DFT results

Calculations on a (11$\bar{2}$0)-oriented hexagonal Sn$_3$Zr$_5$C surface [P6$_3$/mcm] with PBEsol yield a surface formation energy of 1.64 J/m^2.

With HSE06, we obtain for tetragonal InGa$_7$B$_8$F$_{32}$ [I$\bar{4}$2m] a calculated band gap including spin-orbit coupling of 5.48 eV.

With r²SCAN+rVV10, we obtain for triclinic NiGa$_3$N$_{20}$O$_{56}$ [P1] a B$_0$ of 19 GPa.

Calculations on tetragonal Zr$_3$CaSr$_2$O$_9$ [P4/mmm] with r²SCAN+rVV10 yield a conduction-band density of states effective mass of 1.36 m₀, a hole density-of-states effective mass of 5.41 m₀, a minimum energy separation to the next conduction band for states near the CBM of 0.00 eV, an electron effective mass in the lightest direction of 0.55 m₀, an electron effective mass in the heaviest direction of 0.59 m₀ and an absolute CBM offset between spin channels of 0.00 eV.

Calculations on trigonal NbFeSe$_3$ [P$\bar{3}$1c] with r²SCAN+rVV10 yield a magnetic moment per atom of 0.12 μB per atom.

With r²SCAN+rVV10, we obtain for rhombohedral In$_3$ScS$_6$ [R$\bar{3}$] (NM calculation) a calculated density of 4.44 g/cm³ and a cohesion energy of 4.16 eV/atom.

Calculations on tetragonal Ta$_3$Se$_2$ [I4/mmm] with vdW-DF-cx yield a magnetic moment per atom of 0.00 μB per atom.

Calculations on NiAl2 [Fm-3m] with r2SCAN yield a magnetic moment per atom of 0.00 μB per atom.

Calculations on rhombohedral Fe$_{17}$Dy$_2$C$_3$ [R$\bar{3}$m] with r2SCAN yield a shear modulus G of 82 GPa and an E of 210 GPa.

Calculations on CdClF [R-3m] with r²SCAN+rVV10 yield a shear modulus G of 14 GPa and an E of 36 GPa.

With the study of doping limits (r²SCAN, against HSE06's band edges), we obtain for triclinic Ti$_{11}$Li$_4$O$_{24}$ [P1] an n-type doping limit (E$_{CBM}$ − E$_F$) of 0.35 eV and a p-type Fermi level limit above E$_v$ of 2.81 eV.

Calculations on trigonal MoVC [P3m1] with r2SCAN yield a ΔE$_f$ of -0.34 eV/atom.

With HSE06, we obtain for monoclinic Pb$_2$Tl$_2$Te$_3$ [C2/c] a calculated E$_g$ (direct) of 1.18 eV and a calculated band gap including spin-orbit coupling of 0.63 eV.

With r²SCAN+rVV10, we obtain for K2CdGeS4 [I-42m] a shear modulus G of 17 GPa and an E of 43 GPa.

Calculations on orthorhombic Ga$_9$Ni$_2$Ca$_3$ [Immm] with r2SCAN yield a calculated VBM–CBM gap of 0.00 eV.

With r²SCAN+rVV10, we obtain for InSnTe [R-3m] a calculated density of 5.58 g/cm³, a formation energy with respect to competing phases of 16 meV per atom and a cohesion energy of 3.15 eV/atom.

With HSE06, we obtain for orthorhombic YNa$_5$O$_4$ [Pbca] a calculated VBM–CBM gap of 3.93 eV.

With r2SCAN, we obtain for monoclinic IrNiTb$_2$ [P2$_1$/m] a ΔE$_f$ of -0.70 eV/atom.

Calculations on cubic Pb$_{31}$GeSe$_{32}$ [Pm$\bar{3}$m] (NM calculation) with r²SCAN+rVV10 yield a calculated VBM–CBM gap of 0.53 eV.

Calculations on Sc7NbB24O48 [P1] with r2SCAN (remark: the magnetic order is undecided) yield a magnetic moment per atom of 0.03 μB per atom.

Calculations on a (041)-oriented orthorhombic PtMg$_2$Ca surface [Cmcm] with r2SCAN yield a vacuum work function of 3.18 eV.

Calculations on trigonal RaSi$_4$O$_9$ [P321] with HSE06 yield a calculated E$_g$ (direct) of 6.26 eV.

With r2SCAN, we obtain for a (110)-oriented L12 Rh$_3$Ta surface (slab: large) a ΔE_H$_2$O* (r2SCAN) of -0.73 eV, a ΔE_NH$_3$* (r2SCAN) of -1.05 eV and a H$_2$O adsorption energy minus NH$_3$ adsorption energy with the r2SCAN meta-GGA functional of 0.316 eV.

With r2SCAN, we obtain for rhombohedral Zr$_6$ON [R32] an E$_{surf}$ for the lowest-energy termination of the most easily formed face of 1.64 J/m^2 and a Φ (lowest-energy face, lowest-energy termination) of 3.74 eV.